First-principles data

Formula; Space group; Case; Theory; Remark; Result; measured
Y₃Sc₂GaN₆; P3m1; neutral missing yttrium atom (site 3 of 3), supercell size: 36 atoms; DFT-PBE; doubtful: the moment doesn't fit the electron count, so bands are partly filled on this k-mesh; "net spin moment of the cell 1.721 μB; largest spin moment on one atom 0.195 μB"; -
lithium niobite (LiNbO₂); -; neutral missing niobium atom, supercell size: 32 atoms; DFT-PBEsol; doubtful: the moment doesn't fit the electron count, so bands are partly filled on this k-mesh; "net spin moment of the cell 1.125 μB; largest spin moment on one atom 0.227 μB"; -
SnSSe; C2/m; sheet, 2 layers; PBE+D3(BJ); -; computed smallest direct gap 1.029 eV; -
Al₆SbP₂As₃; Cm; -; DFT-PBE; -; energy of mixing from Al2PAs and Al2SbAs in the R3m structure 1.671 meV/atom; -
Na₃BaSr₂P₃; Amm2; -; DFT-PBEsol; -; computed band gap 1.19 eV; -
Au; -; neutral gold vacancy, 27-atom supercell, referenced to the pure elements; DFT-PBE; doubtful; formation energy 1.03 eV; Au (fcc, Fm-3m): vacancy formation energy = 0.95 eV
YTaO₄; P2₁; (100) surface, 10.2 Å thick layer; DFT-PBEsol; -; electron affinity 3.88 eV; -
In₂GaAlSeS₅; P1; -; DFT-PBE; -; mean distance from S to its 4 nearest neighbours 2.578 Å; -
LaY₂TaO₇; Cmcm; -; DFT-r2SCAN; -; mean distance from Y to its 4 nearest neighbours 2.265 Å; -
Ge2SeTe; P21/m; sheet, 2 layers; HSE06@PBE; doubtful: the cells may differ in a second way, such as a distortion that only some of them made, so their differences needn't come from the stated change; electron affinity 3.68 eV; -
TaP₄; C2/c; (001) surface, 8.3 Å thick layer; DFT-PBEsol; -; surface energy 1.19 J/m2; -
GaAl₄N₅; R3m; -; SevenNet-0+D3(BJ) (machine-learned potential); -; elastic constant C44 84.15 GPa; -
InGa₄P₅; Cm; neutral missing phosphorus atom (site 4 of 5), supercell size: 30 atoms; DFT-PBEsol; -; "mean outward shift of the defect site's first shell of neighbours -0.207 Å; largest shift of a host atom 0.328 Å"; -
MgCd2HgSe4; Cm; (010) surface, 6.4 Å film; AM05; -; surface energy 0.34 J/m2; -
Mg₃Zn₂CdO₆; P31m; (101̄0) surface, 10.0 Å thick layer; DFT-r2SCAN; -; electron affinity 3.81 eV; -
RuIrNiCu; Pmm2; (110) surface, 6.5 Å thick layer; DFT-PBEsol; -; density of states within about 0.2 eV of the Fermi level 1.269 states/eV per atom; -